First-principles data

r2SCAN+rVV10 with HSE06 band edges run on tetragonal MgGeP2(001)/orthorhombic Sr3As4(110) stack finished: Ev(MgGeP2) - Ev(Sr3As4) = -0.50 eV, Ec(MgGeP2) - Ec(Sr3As4) = 0.46 eV
r2SCAN with HSE06 band edges run on crystalline W3MoC4 on amorphous ZrO2 with 2 O/nm² between them (remark: a learned potential made the glass; doubtful) finished: Schottky barrier height for holes = 3.358 eV
r2SCAN+rVV10 run on CuZn(110) deposited on LaScO3(001) (orthorhombic perovskite structure) finished: vertical distance across the interface = 2.10 angstrom
r2SCAN meta-GGA run on YSi on GaN(10-10) finished: specific interfacial energy = 0.66 J m⁻²
r2SCAN meta-GGA run on Co2Si on ZnO(0001) finished: specific interfacial energy = 1.29 J m⁻²
r2SCAN+rVV10 with HSE06 band edges run on tetragonal ZnGeP2(110)/cubic CeO2(110) stack finished: Ev(ZnGeP2) - Ev(CeO2) = 2.60 eV, Ec(ZnGeP2) - Ec(CeO2) = 0.99 eV
r2SCAN+rVV10 run on P63/m Nb3S4(10-10) on P-3m1 Ag2F(10-10) finished: ideal work of separation = 1.66 J m⁻², minimum distance across the interface d_min = 2.03 angstrom, V_CPD = -1.47 eV
r2SCAN+rVV10 run on F-43m InP(110) on I-43d Bi4Si3O12(110) finished: ideal work of separation = 0.56 J m⁻², minimum distance across the interface d_min = 1.63 angstrom, interface dipole = 0.10 eV